- FeAu3As (I4/mmm): r²SCAN+rVV10 formation energy 0.1 eV/atom
- Bi1 Ga1 O3 (P4mm): DFT (r2SCAN) volume 13 Å³/atom